DFT results

Task: estimate the DFT (r2SCAN) result for B on Si's site next to a vacancy of C in 3C-SiC in F-43m (3C polytype, charge +1, C3v symmetry, atom: the defect's B, with 3 C as neighbours).
Answer: Einstein wavenumber ν̃_E in the stiffest direction with the remaining atoms held fixed 748 cm⁻¹, second-highest vibrational wavenumber from the single-atom partial Hessian (all other atoms frozen) 746 cm⁻¹ and Einstein wavenumber along the softest principal axis (all other atoms fixed) 605 cm⁻¹

Q: What does DFT (r2SCAN) give for the sulfur-sulfur pair (SGe–SGe) in Ge-I (at the measured lattice, charge +2, D3d symmetry, atom: the other of the defect's two S, with 3 Ge as neighbours)?
A: The Einstein wavenumber ν̃_E in the stiffest direction with the remaining atoms held fixed is 269 cm⁻¹, the second-highest vibrational wavenumber from the single-atom partial Hessian (all other atoms frozen) is 269 cm⁻¹ and the Einstein wavenumber along the softest principal axis (all other atoms fixed) is 193 cm⁻¹.

Task: estimate the DFT (r2SCAN) result for the gallium-nitrogen pair (GaHf–NO) in HfZrO₄ in Pc (polar orthorhombic phase, Hf and Zr in alternate (001) planes, charge +1, at a 3-fold site of O, C1 symmetry, atom: the defect's N, with 1 O, 1 Ga and 1 Zr as neighbours).
Answer: Einstein wavenumber ν̃_E in the stiffest direction with the remaining atoms held fixed 745 cm⁻¹, second-highest vibrational wavenumber from the single-atom partial Hessian (all other atoms frozen) 619 cm⁻¹ and Einstein wavenumber along the softest principal axis (all other atoms fixed) 360 cm⁻¹

Q: What does DFT (r2SCAN) give for interstitial Al in alpha-Al2O3 in R-3c (charge +3, S6 symmetry, atom: the defect's Al, with 6 O and 2 Al as neighbours)?
A: The Einstein wavenumber ν̃_E in the stiffest direction with the remaining atoms held fixed is 653 cm⁻¹, the second-highest vibrational wavenumber from the single-atom partial Hessian (all other atoms frozen) is 492 cm⁻¹ and the Einstein wavenumber along the softest principal axis (all other atoms fixed) is 491 cm⁻¹.

Task: estimate the RPBE at r²SCAN's lattice result for the silver-sodium pair (AgZn–NaZn) in B4 ZnO (charge -1, Cs symmetry, atom: the defect's Na, with 4 O as neighbours).
Answer: Einstein wavenumber ν̃_E in the stiffest direction with the remaining atoms held fixed 310 cm⁻¹

Task: estimate the DFT (r2SCAN) result for Be on Ga's site next to F on N's site in wurtzite GaN in P63mc (charge +1, Cs symmetry, atom: the defect's Be, with 3 N as neighbours).
Answer: Einstein wavenumber ν̃_E in the stiffest direction with the remaining atoms held fixed 679 cm⁻¹, second-highest vibrational wavenumber from the single-atom partial Hessian (all other atoms frozen) 659 cm⁻¹ and Einstein wavenumber along the softest principal axis (all other atoms fixed) 507 cm⁻¹

Task: estimate the DFT (r2SCAN) result for the nitrogen-strontium pair (NO–SrHf) in HfO₂ in Pca2₁ (charge +2, at a 3-fold site of O, C1 symmetry, atom: the defect's N, with 2 O, 3 Hf and 1 Sr as neighbours).
Answer: Einstein wavenumber ν̃_E in the stiffest direction with the remaining atoms held fixed 891 cm⁻¹, second-highest vibrational wavenumber from the single-atom partial Hessian (all other atoms frozen) 731 cm⁻¹ and Einstein wavenumber along the softest principal axis (all other atoms fixed) 369 cm⁻¹

Task: estimate the DFT (r2SCAN) result for the carbon-carbon pair (CB–CB) in zinc-blende BN (charge 0, C2v symmetry, atom: one of the defect's two C, with 3 N and 1 C as neighbours).
Answer: Einstein wavenumber ν̃_E in the stiffest direction with the remaining atoms held fixed 1054 cm⁻¹, second-highest vibrational wavenumber from the single-atom partial Hessian (all other atoms frozen) 1043 cm⁻¹ and Einstein wavenumber along the softest principal axis (all other atoms fixed) 809 cm⁻¹

Q: What does DFT (r2SCAN) give for the hydrogen-hydrogen pair (Hᵢ–Hᵢ) in bixbyite Sc₂O₃ (charge 0, C1 symmetry, atom: one of the defect's two H, with 1 H and 3 Sc as neighbours) (remark: the structure may be metastable in r2SCAN)?
A: The Einstein wavenumber ν̃_E in the stiffest direction with the remaining atoms held fixed is 3153 cm⁻¹, the second-highest vibrational wavenumber from the single-atom partial Hessian (all other atoms frozen) is 633 cm⁻¹ and the Einstein wavenumber along the softest principal axis (all other atoms fixed) is 585 cm⁻¹.